Computed values

1. AlGa5N6 (#8), neutral N vacancy (site 2 of 6), 36 atoms per supercell: GGA-PBE mean outward NN displacement Δr around the defect -0.056 Å, greatest distance moved by any host atom 0.074 Å
2. NiCoFe2B2 (#42): r²SCAN density of states N(E) averaged over approximately EF ± 0.2 eV 0.569 states/eV per atom, spin polarization near EF -52.85 %, maximum local spin moment 2.295 μ_B
3. Ga5P2As3 (#160), Si-on-As substitution (site 2 of 3), 1-in-12 replacement: r2SCAN+D3(BJ)-ATM (remark: doubtful) total spin moment ms of the cell 0.447 μ_B, maximum local spin moment 0.049 μ_B
4. r-BN (R3m), neutral B vacancy, 32-atom cell: LDA (remark: doubtful) total spin moment ms of the cell 3 μ_B